Calculated properties

crystal; symmetry; system; method; remark; result; expt.
Ga5P2Bi3; Imm2, orthorhombic; (100) plane strained biaxially by -4.5%; DFT-PBE; doubtful; electronic DOS in a window of about ±0.2 eV centered on the Fermi energy 0.094 states/eV per atom; -
NiCo2Ir; P3m1, trigonal; +0.5% [1-100] uniaxial strain; DFT-PBE; -; "electronic DOS in a window of about ±0.2 eV centered on the Fermi energy 1.311 states/eV per atom; spin polarization P close to the Fermi level -24.64 %; largest on-site spin moment 1.744 μB; energy difference ΔE with respect to the unstrained lattice 0.288 meV/atom; uniaxial stress σ (positive in tension) 1.550 GPa"; -
Ca2N; R-3m, rhombohedral; P = 1.5 GPa; MS2; -; "electronic DOS in a window of about ±0.2 eV centered on the Fermi energy 0.307 states/eV per atom; average vF 4.510 10⁵ m/s"; -
ordered W0.8Mo0.2; I4/m, tetragonal; -; rSCAN; -; electronic DOS in a window of about ±0.2 eV centered on the Fermi energy 0.434 states/eV per atom; -
SnCuNi2; Ama2, orthorhombic; (001)-plane biaxial strain: +2.4%, cell clamped out of plane; DFT-PBE; -; electronic DOS in a window of about ±0.2 eV centered on the Fermi energy 0.629 states/eV per atom; -
Bi3TiHfCu; Pmm2, orthorhombic; -; DFT (LDA); -; electronic DOS in a window of about ±0.2 eV centered on the Fermi energy 0.682 states/eV per atom; -
NbC; F-43m, cubic; -; DFT-PBEsol; -; "electronic DOS in a window of about ±0.2 eV centered on the Fermi energy 0.495 states/eV per atom; average vF 5.382 10⁵ m/s"; -
L12 GaPt3; Pm-3m, cubic; -; AM05; -; "electronic DOS in a window of about ±0.2 eV centered on the Fermi energy 0.636 states/eV per atom; average vF 3.528 10⁵ m/s"; -
NiAs-type MoN; -; -; DFT-PBEsol; -; "electronic DOS in a window of about ±0.2 eV centered on the Fermi energy 0.465 states/eV per atom; average vF 6.985 10⁵ m/s"; -
VTaC2; P-6m2, hexagonal; +2% [0001] uniaxial strain; optB88-vdW; -; electronic DOS in a window of about ±0.2 eV centered on the Fermi energy 0.508 states/eV per atom; -
Si2CGe; P-4m2, tetragonal; (001) plane strained biaxially by +1%; SCAN; -; electronic DOS in a window of about ±0.2 eV centered on the Fermi energy 0.136 states/eV per atom; -
Al5CuNbTi; P4/mmm, tetragonal; (001) plane strained biaxially by +2%; WC; -; electronic DOS in a window of about ±0.2 eV centered on the Fermi energy 0.822 states/eV per atom; -
BaAl4; I4/mmm; +1.5% biaxial strain in the (001) plane; r2SCAN+D3(BJ); -; "electronic DOS in a window of about ±0.2 eV centered on the Fermi energy 0.249 states/eV per atom; energy difference ΔE with respect to the unstrained lattice 3.388 meV/atom; ⟨σ∥⟩ (tension positive) 1.535 GPa"; -
AlB2-type ScB2; P6/mmm, hexagonal; -; DFT-PBEsol; -; "electronic DOS in a window of about ±0.2 eV centered on the Fermi energy 0.307 states/eV per atom; average vF 6.080 10⁵ m/s; polarization-averaged intraband plasma energy 5.691 eV; basal-plane Drude plasma energy ħω_p 5.823 eV; unscreened plasma frequency along c 5.416 eV; orientation-averaged ρλ product 9.598 10⁻¹⁶ Ω m²"; -
NbZrPb2O6; R3m, rhombohedral; -; DFT-PBEsol; -; "electronic DOS in a window of about ±0.2 eV centered on the Fermi energy 0.374 states/eV per atom; E − E(P4/mmm) -11.73 meV/atom"; -
TiAs; P63/mmc; -; MS2; -; electronic DOS in a window of about ±0.2 eV centered on the Fermi energy 0.407 states/eV per atom; -
ordered Si0.5Ge0.2Sn0.3; R3m, rhombohedral; -; DFT-r2SCAN; doubtful; electronic DOS in a window of about ±0.2 eV centered on the Fermi energy 0.115 states/eV per atom; -
InGa2NAs2; P3m1; -; DFT-PBE; -; electronic DOS in a window of about ±0.2 eV centered on the Fermi energy 0.130 states/eV per atom; -
TiWC; R3m, rhombohedral; -; optB88-vdW; -; "electronic DOS in a window of about ±0.2 eV centered on the Fermi energy 0.717 states/eV per atom; average vF 2.619 10⁵ m/s"; -
Cd2BaS3; Cmmm, orthorhombic; -; DFT-PBEsol; -; electronic DOS in a window of about ±0.2 eV centered on the Fermi energy 0.114 states/eV per atom; -
Ga2In3AsSb4; R3m, rhombohedral; (0001) plane strained biaxially by -1.6%; DFT-PBEsol; -; "electronic DOS in a window of about ±0.2 eV centered on the Fermi energy 0.074 states/eV per atom; energy difference ΔE with respect to the unstrained lattice 4.893 meV/atom; ⟨σ∥⟩ (tension positive) -1.568 GPa"; -
AlNb2C MAX phase; -; -; DFT-r2SCAN; -; electronic DOS in a window of about ±0.2 eV centered on the Fermi energy 0.375 states/eV per atom; -
CoRu; R-3m, rhombohedral; +2.25% shear deformation between [11-20] and [0001]; DFT-PBEsol; not the ground state; "electronic DOS in a window of about ±0.2 eV centered on the Fermi energy 1.379 states/eV per atom; average vF 4.053 10⁵ m/s; spin polarization P close to the Fermi level -7.92 %; largest on-site spin moment 0.922 μB; energy difference ΔE with respect to the unstrained lattice 2.859 meV/atom; shearing stress 3.405 GPa"; -
GeSb2Se4; R-3m; -; LAK; -; electronic DOS in a window of about ±0.2 eV centered on the Fermi energy 0.336 states/eV per atom; -
Cu3Au-type Ag3Au; -; -; DFT-PBE; -; electronic DOS in a window of about ±0.2 eV centered on the Fermi energy 0.315 states/eV per atom; -
In5N2P3; Cm; -3% biaxial strain in the (11-20) plane, other dimensions held; BLYP; -; electronic DOS in a window of about ±0.2 eV centered on the Fermi energy 0.074 states/eV per atom; -
AlCuBaH6; F-43m, cubic; -; DFT-PBEsol; -; electronic DOS in a window of about ±0.2 eV centered on the Fermi energy 0.082 states/eV per atom; -
NiAs-type FeTe; -; -1% [0001] uniaxial strain; DFT-r2SCAN; -; "electronic DOS in a window of about ±0.2 eV centered on the Fermi energy 0.816 states/eV per atom; average vF 3.428 10⁵ m/s; spin polarization P close to the Fermi level -35.28 %; largest on-site spin moment 2.211 μB"; unstrained FeTe (P4/nmm): ordered moment 2 μB (for Fe, approximate value, slight excess Fe, neutron diffraction)
In2Zn2Na; I4/mmm, tetragonal; constrained to the NaZn2Al2 lattice; optB88-vdW; -; electronic DOS in a window of about ±0.2 eV centered on the Fermi energy 0.343 states/eV per atom; -
Cd2NF; R-3m, rhombohedral; -; DFT-PBEsol; -; "electronic DOS in a window of about ±0.2 eV centered on the Fermi energy 0.158 states/eV per atom; average vF 2.326 10⁵ m/s"; -
CuCaP; P6_3/mmc, hexagonal; (0001) plane strained biaxially by +1%; vdW-DF-cx; -; electronic DOS in a window of about ±0.2 eV centered on the Fermi energy 0.116 states/eV per atom; -
Mn3Pt; Pm-3m, cubic; -; WC; not the ground state; "electronic DOS in a window of about ±0.2 eV centered on the Fermi energy 1.206 states/eV per atom; average vF 3.561 10⁵ m/s; spin polarization P close to the Fermi level 16.47 %; largest on-site spin moment 0.654 μB"; ordered moment 3 μB (Cu3Au type, for Mn, 77 K, atomically ordered)